{"compound": "tetragonal Ni9Fe2Ta", "space_group": "P4/mmm, no. 123", "system": "neutral missing nickel atom (VNi) (site 1 of 4), 48-atom simulation cell", "method": "DFT (r2SCAN)", "avg. 1NN radial relaxation around the defect (+ outward, − inward) [angstrom]": -0.026, "maximum host-atom displacement [angstrom]": 0.091}
{"compound": "orthorhombic GaTi3O (110) surface", "space_group": "Cmcm, no. 63", "system": "d_slab = 5.9 Å", "method": "DFT (r2SCAN)", "vacuum work function [eV]": 3.57}
{"compound": "cubic FeCrSi (110) surface", "space_group": "F-43m, no. 216", "system": "d_slab = 13.1 Å", "method": "DFT (PBEsol)", "vacuum work function [eV]": 4.73}
{"compound": "rhombohedral Ga2In5P6As", "space_group": "R3m, no. 160", "system": "neutral arsenic antisite on the gallium site (AsGa) (next to 1 As and 3 P), 42-atom simulation cell", "method": "revPBE0", "calculated widest gap in the density of states around E_F [eV]": 1.420, "calculated energy gap between occupied and unoccupied states [eV]": 1.420}
{"compound": "orthorhombic AlRbS2", "space_group": "Ama2, no. 40", "method": "hybrid DFT (HSE06)", "cell parameter a [angstrom]": 5.817, "unit-cell edge length b [angstrom]": 12.44, "c-axis length [angstrom]": 7.188}
{"compound": "monoclinic Lu3Li3SeS5", "space_group": "Cm, no. 8", "method": "r²SCAN+rVV10", "E_form [eV atom⁻¹]": -2.13}
{"compound": "orthorhombic WYB4", "space_group": "Pbam, no. 55", "method": "r²SCAN+D3(BJ)", "calculated minimum vertical band gap [eV]": 0.428}
{"compound": "orthorhombic GaZn5Ca6", "space_group": "Cmmm, no. 65", "method": "PET-OMat-S (machine-learned potential)", "remark": "without LO-TO splitting", "highest Γ-point phonon frequency [cm⁻¹]": 185}
{"compound": "rhombohedral ordered MoS1.5Se0.5", "space_group": "R3m, no. 160", "system": "arsenic-for-selenium substitution (AsSe) (site 1 of 2), substitution level 1/6", "method": "DFT (LDA)", "remark": "doubtful: it includes the strain energy of another functional's geometry", "substitution energy E_sub [eV]": 1.40}
{"compound": "monoclinic Zr2La2GeO9", "space_group": "C2/m, no. 12", "system": "phosphorus-for-oxygen substitution (PO) (site 3 of 7), substitution level 1/18", "method": "TASK", "net spin magnetic moment per cell [Bohr magnetons]": 1, "largest local magnetic moment (spin contribution) [Bohr magnetons]": 0.389}
{"compound": "tetragonal Sc4CS3", "space_group": "I4/mmm, no. 139", "system": "chlorine-for-sulfur substitution (ClS) (site 2 of 2), substitution level 1/12", "method": "DFT (r2SCAN)", "density of states within about 0.4 eV of the Fermi energy [states/eV per atom]": 0.357}
{"compound": "Y3Ag2In", "space_group": "P4/mmm", "system": "(101) surface, 10.3 Å film", "method": "DFT (r2SCAN)", "calculated E_g [eV]": 0.00}
{"compound": "tetragonal Rb2TeAt6 (101) surface", "space_group": "I4/m, no. 87", "system": "d_slab = 6.7 Å", "method": "DFT (PBEsol)", "conduction band minimum below the vacuum level [eV]": 4.21}
{"compound": "tetragonal Ni4PtSc5 (101) surface", "space_group": "P4/mmm, no. 123", "system": "d_slab = 9.3 Å", "method": "r²SCAN+rVV10", "surface energy σ [J m-2]": 2.15}
{"compound": "MoRhPt", "space_group": "I4mm", "system": "(110) surface, 9.7 Å film", "method": "MACE-MPA-0 (machine-learned potential)", "surface energy σ [J m-2]": 2.57}
{"compound": "Cs4CdZnPb2", "space_group": "C2/m", "system": "Au substituting for Cd, 1 in 4", "method": "DFT (r2SCAN)", "substitution energy E_sub [eV]": 0.01}
{"compound": "tetragonal PtCoO4", "space_group": "I41md, no. 109", "system": "aluminum-for-cobalt substitution (AlCo), substitution level 1/4", "method": "DFT (PBEsol)", "density of states within about 0.4 eV of the Fermi energy [states/eV per atom]": 0.568, "degree of spin polarisation around E_F [%]": -8.97, "net spin magnetic moment per cell [Bohr magnetons]": 3.517, "largest local magnetic moment (spin contribution) [Bohr magnetons]": 0.804}
{"compound": "SnPt2S2Se4", "space_group": "C2/m", "system": "Cl substituting for Se (next to 3 Pt), 1 in 12", "method": "r²SCAN+rVV10", "cell parameter a [angstrom]": 12.91, "unit-cell edge length b [angstrom]": 3.715, "c-axis length [angstrom]": 8.464, "average bond length at the dopant site (3 nearest neighbors) [angstrom]": 2.576, "relative change in volume per atom [%]": -0.366}
{"compound": "ScPt2In", "system": "(110) film, about 9 Å thick, with Ga for the outermost In", "method": "MS0", "vacuum work function [eV]": 4.18}
{"compound": "trigonal Cu2UAs2", "space_group": "P-3m1, no. 164", "system": "neutral missing copper atom (VCu), pure-element reservoirs, 30-atom supercell", "method": "SevenNet-0 (machine-learned potential)", "ΔE_f [eV]": 0.43}
{"compound": "monoclinic YLa2Mg", "space_group": "C2/m, no. 12", "system": "neutral missing yttrium atom (VY), pure-element reservoirs, 32-atom supercell", "method": "hybrid DFT (HSE06)", "remark": "doubtful: it includes the strain energy of another functional's geometry", "ΔE_f [eV]": 1.64}
{"compound": "trigonal RuV2", "space_group": "P-3m1, no. 164", "method": "DFT (r2SCAN)", "cell parameter a [angstrom]": 4.130, "c-axis length [angstrom]": 2.688, "mass per unit volume [g/cm³]": 8.487, "average nearest-neighbor distance [angstrom]": 2.544, "smallest interatomic separation [angstrom]": 2.542}
{"compound": "cubic V4GeSe8", "space_group": "F-43m, no. 216", "system": "gallium-for-germanium substitution (Ga(Ge)), substitution level 1/4", "method": "DFT (PBEsol)", "remark": "doubtful", "net spin magnetic moment per cell [Bohr magnetons]": 17.07}
{"compound": "hexagonal AlB2P3", "space_group": "P63mc, no. 186", "method": "hybrid DFT (HSE06)", "calculated widest gap in the density of states around E_F [eV]": 0.833, "calculated energy gap between occupied and unoccupied states [eV]": 0.833}